Simulation summary

Q: What does r2SCAN give for K2Pd3Se4 [Fmmm, #69]?
A: The mean electron mass is 0.60 m_e.

Q: What does TASK give for GaIn3Se4 [Cm, #8]?
A: The mean electron mass is 0.18 m_e.

Task: estimate the HSE06+D3 result for a sheet of GaAlSeS [P3m1] (2 layers).
Answer: mean electron mass 0.54 m_e

Q: What does r2SCAN give for cubic Br3CsPb [Pm-3m, #221]?
A: The mean electron mass is 0.23 m_e.

Q: What does TM give for a free-standing 2D crystal of CCl2Lu2 [R-3m, #166] (1 layer thick)?
A: The mean electron mass is 0.31 m_e.

Q: What does PBEsol give for RbKAg2Te2 [P-3m1]?
A: The mean electron mass is 0.06 m_e.

Q: What does LDA give for AuCl2K [C2/m, #12]?
A: The mean electron mass is 0.63 m_e.

Q: What does PBEsol give for Ge2PbRb2Se4 [C2/m, #12]?
A: The mean electron mass is 0.28 m_e.

Q: What does rVV10 give for HfPt2S3Se3 [Cm]?
A: The mean electron mass is 0.41 m_e.

Task: estimate the HSE06+D3(BJ) result for a sheet of Hf2ZrSnS8 [C2/m] (3 layers).
Answer: mean electron mass 0.37 m_e

Q: What does v2-sregTM give for a free-standing 2D crystal of At3Sb [R-3, #148] (3-layer)?
A: The mean electron mass is 0.24 m_e.

Q: What does HSE12s give for a sheet of CdBr2 [P63mc] (4 layers)?
A: The mean electron mass is 0.30 m_e.

Task: estimate the r²SCAN+rVV10 result for Mo2SSe5W [Cm, #8] (remark: doubtful).
Answer: mean electron mass 0.63 m_e

Task: estimate the PBEsol result for B3Br2ClO9Sn6 [R3, #146] (remark: doubtful).
Answer: mean electron mass 1.01 m_e

Q: What does MS-PBEl give for Fe4Sb4Se3S [P1] (remark: doubtful)?
A: The mean electron mass is 1.80 m_e.

Q: What does TASK give for AlInS2 [Pmn2_1, #31]?
A: The mean electron mass is 0.39 m_e.

Task: estimate the HSE06 result for As4GaIn4Sb [I-4m2, #119] (remark: doubtful: the gap is so narrow that the bands may be inverted).
Answer: mean electron mass 0.02 m_e

Q: What does HISS give for BrCoTe [R3m, #160]?
A: The mean electron mass is 0.63 m_e.

Task: estimate the PBEsol result for monoclinic fergusonite LuNbO4 (remark: doubtful).
Answer: mean electron mass 1.52 m_e

Task: estimate the r²SCAN+D3(BJ) result for Al3GaS2Se2 [Cm, #8].
Answer: mean electron mass 0.56 m_e

Task: estimate the PBEsol result for NaLiAl2Se4 [I-4].
Answer: mean electron mass 0.24 m_e

Task: estimate the rev-vdW-DF2 result for Sn3PtS8 [P2/m] (remark: doubtful).
Answer: mean electron mass 0.55 m_e

Q: What does HSE06 give for Pb2SSeSnTe [Cm, #8]?
A: The mean electron mass is 0.16 m_e.

Q: What does r²SCAN+D3(BJ)-ATM give for BiNSr2Zn [P2_1/m, #11]?
A: The mean electron mass is 0.64 m_e.

Task: estimate the r²SCAN+rVV10 result for AlInB8P6Sb4 [Pm] (remark: doubtful).
Answer: mean electron mass 0.36 m_e

Q: What does HISS give for a free-standing 2D crystal of CaO4Sb2 [C2/m, #12] (2-layer)?
A: The mean electron mass is 0.77 m_e.

Task: estimate the r²SCAN+SOC result for SrLaAgSe3 [P21/m].
Answer: mean electron mass 0.54 m_e

Task: estimate the r2SCAN result for CaPSY [R3m, #160] (remark: doubtful).
Answer: mean electron mass 0.32 m_e

Task: estimate the r2SCAN result for Ga6Al4AsN3P6 [C2].
Answer: mean electron mass 0.19 m_e

Task: estimate the LDA result for AlInO8W2 [P-3m1, #164].
Answer: mean electron mass 2.10 m_e

Task: estimate the GLLB-SC result for Cd2SiGeP3As [P1] (remark: doubtful).
Answer: mean electron mass 0.23 m_e

Task: estimate the rVV10 result for a free-standing 2D crystal of Ga2STe [C2/m, #12] (2-layer).
Answer: mean electron mass 0.16 m_e